Simulation summary

DFT (PBE) predicts that B2 RuTi(110) (4.4 Å film) has a D(E) averaged from about 0.2 eV below to about 0.2 eV above EF of 0.774 states/eV per atom.

DFT (PBEsol) gives the (010) surface of CoPtGeSi (space group Pmc21) (18.1 Å film) a D(E) averaged from about 0.2 eV below to about 0.2 eV above EF of 0.321 states/eV per atom.

DFT (PBEsol) gives the (001) surface of rock-salt HfN (space group Fm-3m) (20.4 Å film) a D(E) averaged from about 0.2 eV below to about 0.2 eV above EF of 0.322 states/eV per atom.

WC predicts that L12 Pd₃Sc(111) (9.1 Å film) has a D(E) averaged from about 0.2 eV below to about 0.2 eV above EF of 0.685 states/eV per atom.

DFT (PBE) gives Sn₂ZnNa₆(010) (space group C2/m, monoclinic) (8.2 Å film) a D(E) averaged from about 0.2 eV below to about 0.2 eV above EF of 0.397 states/eV per atom.

SCC-DFTB (tight binding) gives hcp Ag(0001) (7.1 Å film) a D(E) averaged from about 0.2 eV below to about 0.2 eV above EF of 0.376 states/eV per atom.

rev-vdW-DF2 gives the (100) surface of ZrTiSi2 (space group Pmn21) (3.7 Å film) a D(E) averaged from about 0.2 eV below to about 0.2 eV above EF of 0.736 states/eV per atom.

r2SCAN meta-GGA gives Co2Al3 (space group C2/m) a D(E) averaged from about 0.2 eV below to about 0.2 eV above EF of 0.473 states/eV per atom.

DFT (PBE) predicts that MoWSi₄(110) (space group Cmme, orthorhombic) (3.9 Å film) has a D(E) averaged from about 0.2 eV below to about 0.2 eV above EF of 0.630 states/eV per atom.

vdW-DF2 predicts that PtSnS₂Se₂ (space group C2/m, monoclinic) has a D(E) averaged from about 0.2 eV below to about 0.2 eV above EF of 0.046 states/eV per atom.

r2SCAN meta-GGA predicts that the (10-10) surface of YTaC2 (space group R-3m) (3.8 Å film) has a D(E) averaged from about 0.2 eV below to about 0.2 eV above EF of 0.669 states/eV per atom.

DFT (PBEsol) predicts that WTi(100) (space group Cmmm, orthorhombic) (9.4 Å film) has a D(E) averaged from about 0.2 eV below to about 0.2 eV above EF of 1.396 states/eV per atom.

DFT (PBEsol) gives a free-standing 2D crystal of 1T-TiSe₂ (3 layers) a D(E) averaged from about 0.2 eV below to about 0.2 eV above EF of 0.307 states/eV per atom.

DFT (PBEsol) predicts that NbTaAsP(010) (space group Imm2, orthorhombic) (5.1 Å film) has a D(E) averaged from about 0.2 eV below to about 0.2 eV above EF of 0.965 states/eV per atom.

DFT (PBE) gives WTaO₄ (space group Cmmm, orthorhombic) a D(E) averaged from about 0.2 eV below to about 0.2 eV above EF of 0.450 states/eV per atom.

r2SCAN+rVV10 gives a free-standing 2D crystal of MoTaS₄ (space group Pmmn, orthorhombic) (2 layers) a D(E) averaged from about 0.2 eV below to about 0.2 eV above EF of 0.372 states/eV per atom.

PW91 predicts that C49 HfSi₂(110) (space group Cmcm, orthorhombic) (10.7 Å film) has a D(E) averaged from about 0.2 eV below to about 0.2 eV above EF of 0.350 states/eV per atom.

DFT (PBE) gives Ta₂AsP (space group Imm2, orthorhombic) a D(E) averaged from about 0.2 eV below to about 0.2 eV above EF of 0.139 states/eV per atom.

PBE+rVV10L gives a free-standing 2D crystal of Fe₂PBr (space group P4mm, tetragonal) (3 layers) a D(E) averaged from about 0.2 eV below to about 0.2 eV above EF of 0.641 states/eV per atom, a spin polarisation near the Fermi level of -15.93 % and a highest spin moment of any atom of 2.316 μ_B.

r2SCAN meta-GGA predicts that the (001) surface of AgAl (space group I41/amd) (12.5 Å film) (remark: doubtful) has a D(E) averaged from about 0.2 eV below to about 0.2 eV above EF of 0.417 states/eV per atom.

DFT (PBEsol) gives Co₂CaAs₂(101) (space group I4/mmm, tetragonal) (11.0 Å film) a D(E) averaged from about 0.2 eV below to about 0.2 eV above EF of 0.707 states/eV per atom, a spin polarisation near the Fermi level of 8.86 % and a highest spin moment of any atom of 0.222 μ_B.

r2SCAN meta-GGA gives a free-standing 2D crystal of MoWTe₄ (space group Pmn2₁, orthorhombic) (2 layers) a D(E) averaged from about 0.2 eV below to about 0.2 eV above EF of 0.179 states/eV per atom.

DFT-LDA gives SnBeAs₂ (space group R3m, rhombohedral) (remark: doubtful) a D(E) averaged from about 0.2 eV below to about 0.2 eV above EF of 0.027 states/eV per atom.

DFT (PBEsol) gives CsCl-type AlRu(110) (17.0 Å film) a D(E) averaged from about 0.2 eV below to about 0.2 eV above EF of 0.872 states/eV per atom.